GeSbTe3 in No. 148 by HSE06+D3 => ΔHf -0.09 eV per atom
Zn2SnSi2As2Se in No. 115, (1 1 2) face by r²SCAN => surface energy γ 0.69 J m-2
Cs3Ti2O2Br7 in No. 63 by r²SCAN => volume per atom 33.5 A^3/atom
scandium bromide in No. 148 by r²SCAN+rVV10 => density ρ 3.95 g/cm^3, energy above the convex hull of competing phases -342 meV/atom, cohesive energy Ec 4.12 eV per atom [experiment: density 3.914 g/cm³, cohesive energy 3.68 eV per atom (heats of formation)]
Ga3OBr5 in No. 2, (1 -1 0) face by r²SCAN+rVV10 => surface energy γ 0.13 J m-2
LaGaC3 in No. 191 by r²SCAN => ΔHf -0.38 eV per atom
Ba3In2Te4 in P-3m1 by r²SCAN => ΔHf -1.48 eV per atom
Na5Sc3Se4 in No. 164 by r²SCAN => net magnetization 0.00 μ_B/atom
copper(II) sulfide in No. 216, (1 1 1) face by r²SCAN => surface energy γ 0.59 J m-2
SrLaSe2 in P4/mmm by r²SCAN => compression modulus 59 GPa
RhIr2Sn3 in Amm2 by r²SCAN => density ρ 11.83 g/cm^3, energy above the convex hull of competing phases 8 meV/atom, cohesive energy Ec 5.24 eV per atom, density of states at the Fermi level 0.20 per eV per atom
MgIn2SnP4 in No. 121, bands: hse06, direction: fastest, kelvin: 300, field: 100, length: 50 by ensemble Monte Carlo (on r²SCAN's valleys corrected by HSE06) => maximum electron drift velocity 2.04 10⁷ cm/s, electric field to reach 90% of the maximum electron drift velocity 13 kV/cm, electron peak-velocity field 18 kV/cm, (v_peak − vd(2E_peak))/v_peak for electrons 33 %, v_drift (electrons, F = 100 kV/cm) 0.83 10⁷ cm/s, average carrier energy for electrons under a 100 kV/cm applied field 0.582 eV
LiTaOsSi in No. 216 by HSE => volume per atom 13.7 A^3/atom
TiSn9O20 in No. 12, (0 1 0) face by r²SCAN => surface energy γ 1.26 J m-2
Sn4WO11 in No. 2 by r²SCAN => G 87 GPa, Young's modulus 222 GPa
Mg4Zr15O34 in No. 2, (1 -1 0) face by r²SCAN => E_vac − E_VBM 6.72 eV